Computed values

When Ca6Cu5AuBiP5 (P-62m, no. 189) is calculated with r²SCANh, the enthalpy of formation is -0.9 eV/atom.
When SrCaBe2O4 (I-4, no. 82) is calculated with r²SCAN+rVV10, the B0 is 137 GPa.